DFT results

vdW-DF3-opt2 run on Ta4CP2N [P-3m1] finished: E_form = -0.84 eV atom⁻¹
PBEsol run on PdCu3 [Cmcm] finished: E_form = -0.05 eV atom⁻¹
r²SCAN run on W2IrCu [Cmmm] finished: E_form = 0.08 eV atom⁻¹
PBEsol run on Ti2GeSi2 [Immm] finished: E_form = -0.56 eV atom⁻¹
RPA@r2SCAN run on AlB3P3As [Pm] finished: E_form = -0.25 eV atom⁻¹
PBEsol run on AgTe2S [Cm] finished: E_form = 0.03 eV atom⁻¹
r²SCAN run on ordered PbSnSeTe0.5S0.5 [Cm] finished: E_form = -0.49 eV atom⁻¹
r²SCAN run on CeIrSi3 [I4mm] (remark: doubtful) finished: E_form = -0.88 eV atom⁻¹
PBEsol run on Ca2MoSeO8 [I-4] finished: E_form = -2.19 eV atom⁻¹
vdW-DF3-opt1 run on ordered Zn0.5Hg0.5S0.25Se0.75 [P3m1] finished: E_form = -0.40 eV atom⁻¹
r²SCAN run on KScHf2O6 [Imm2] finished: E_form = -3.43 eV atom⁻¹
r²SCAN run on TiTaPtAl5 [P4/mmm] finished: E_form = -0.43 eV atom⁻¹
WC run on BaBi2O6 [P-31m] (remark: doubtful: it includes the strain energy of another functional's geometry) finished: E_form = -1.43 eV atom⁻¹
LDA run on ordered NbSi0.75Ge0.25S [I-42m] (remark: doubtful: it includes the strain energy of another functional's geometry) finished: E_form = -0.81 eV atom⁻¹
r²SCAN run on NaIrS2 [P-3m1] finished: E_form = -0.88 eV atom⁻¹
vdW-DF-cx run on Ag2SnSb [R3m] (remark: doubtful: it includes the strain energy of another functional's geometry) finished: E_form = 0.15 eV atom⁻¹
mBEEF run on MgScCu [Cmcm] (remark: doubtful: it includes the strain energy of another functional's geometry) finished: E_form = -0.20 eV atom⁻¹
PBEsol run on Sc2Pd2CuAu [Amm2] finished: E_form = -0.70 eV atom⁻¹
BEEF-vdW run on Ca3Ag2Ga [Cmmm] finished: E_form = -0.38 eV atom⁻¹
r2SCAN-L run on LaAuZn2Si [Imm2] (remark: doubtful: it includes the strain energy of another functional's geometry) finished: E_form = -0.54 eV atom⁻¹
rev-vdW-DF2 run on PbCdS2 [Amm2] finished: E_form = -0.51 eV atom⁻¹
SevenNet-l3i5 (machine-learned potential) run on YNi6P4 [P-6m2] finished: E_form = -0.74 eV atom⁻¹
SG4 run on GeSbAs2 [Cm] (remark: doubtful: it relaxed to a cell whose proportions differ from the given one's by over 8%) finished: E_form = 0.01 eV atom⁻¹
LDA run on GeTe2 [P63mc] finished: E_form = 0.02 eV atom⁻¹
r²SCAN run on Sr3Ca3Pt3AgAu2 [C2] finished: E_form = -0.79 eV atom⁻¹
r²SCAN run on IrRh3P4S4 [R3] finished: E_form = -0.87 eV atom⁻¹
MACE-MPA-0 (machine-learned potential) run on Ge3Si6C [Cm] finished: E_form = 0.20 eV atom⁻¹
SevenNet-l3i5 (machine-learned potential) run on Ga2SSe2 [I41md] finished: E_form = -0.58 eV atom⁻¹
PBEsol run on Ga3P2Sb [Cm] finished: E_form = -0.25 eV atom⁻¹
HSE06 run on GeO2 [Pnma] finished: E_form = -1.64 eV atom⁻¹; vs experiment: GeO2 (quartz type, P3121): formation enthalpy -131.7 kcal/mol
r2SCAN+rVV10+SOC run on Hf5BN4 [I4/m] finished: E_form = -1.79 eV atom⁻¹
WC run on MgGeP2O8 [C2/m] (remark: doubtful: it includes the strain energy of another functional's geometry) finished: E_form = -2.20 eV atom⁻¹